Simulation summary

crystal & symmetry & system & method & remark & result \\
\hline
BiInTeO6 & P312 & - & r²SCAN & - & volume per atom 14 Å3/atom \\
SrWN3 (strontium tungsten nitride) & P1 & - & HSE06 & - & HSE06 Fermi surface complexity factor for electrons 2.8; minimum eigenvalue of the electron effective mass tensor at the HSE06 level 0.49 m₀; HSE06 electron effective mass along the heaviest direction 34.7 m₀; smallest HSE06-calculated vertical energy difference between the electron band and the next band near the CB edge 1.32 eV; assured n-type complexity factor calculated with the HSE06 hybrid functional 2.3; assured m*_DOS,e (HSE06) 1.68 m₀ \\
yttrium cyanamide (Y2(CN2)3) & R-3c & - & r²SCAN & - & calculated density 2.77 g/cm3; energy relative to the most stable decomposition products 6 meV/atom; cohesion energy 6.36 eV per atom \\
In2GeTe4(100) slab & I-4 & - & r2SCAN+rVV10 & - & E_surf 0.3 J/m2 \\
Tb4CS2 & Cmmm & - & r2SCAN, with independent particles & - & imaginary refractive index k of the film at 365 nm 1.31; film refractive index at 365 nm 2.16 \\
ordered In0.5Al0.5O & Ima2 & - & r2SCAN+rVV10 with the gap of HSE06, with independent particles & - & imaginary refractive index k of the film at 365 nm 1.35; film refractive index at 365 nm 2.56 \\
lead bromide chloride (PbBrCl) & Pnma & - & HSE06 & - & calculated direct band gap 4.55 eV \\
Ta-W-Ru compound Ta6W5Ru & Immm & - & r2SCAN+rVV10 & - & ΔHf -0.2 eV per atom \\
Cs2SiS3 & C2/m & - & r2SCAN+rVV10 & - & magnetic moment per atom 0.0 μB per atom \\
AgCuIn10S16 (silver copper indium sulfide) & P-4m2 & - & r2SCAN's bands fitted to HSE06's (with spin-orbit coupling) & - & band-gap energy of the bands employed, from HSE06 with spin-orbit coupling (SOC) 0.95 eV \\
Rb3AlO3 (rubidium aluminum oxide) & C2/m & - & r²SCAN & - & calculated density 4.04 g/cm3; energy relative to the most stable decomposition products -62 meV/atom; cohesion energy 4.16 eV per atom \\
La3InTe2 & Immm & temperature: 300, mass of: In, mass: 127.6 & Boltzmann equation in the hybrid HSE06, with In's mass set to 127.6 & without scattering by electrons; metallic, and in good metals electrons carry most of the heat; the lattice part leaves out scattering by electrons, so may be too high & κph,b (300 K, HSE06 BTE, modified mass for one atomic species) 19.18 W/mK; c-axis κL at 300 K (HSE06, phonon BTE, one element's mass modified) 11.05 W/mK \\
Ag2SiTe2Se & Cmc21 & temperature: 300, bands: hse06, carriers: holes, doping: 19 & strained cells' stresses (r2SCAN+rVV10) & - & AMSET input longitudinal modulus 67 GPa \\
MgGa2SnN4 (magnesium gallium tin nitride) & I-42m & - & HSE06 & - & birefringence at 248 nm from the HSE06 band structure 0.017; real part of the complex refractive index at 248 nm from HSE06 bands 2.53 \\
Ba-Ag-Al compound BaAg3Al5 & Cmcm & (110) slab & r²SCAN & perhaps lowered by a distortion & E_surf 1.0 J/m2 \\
half-Heusler ScNiBi & - & - & r2SCAN+rVV10 & - & volume per atom 20 Å3/atom \\